Formula, Symmetry, System, Method, Specific surface energy [J/m²]
SrGa2Al2, C2/m, "(010) surface, 4.4 Å film", PET-OMat-S (machine-learned potential), 0.71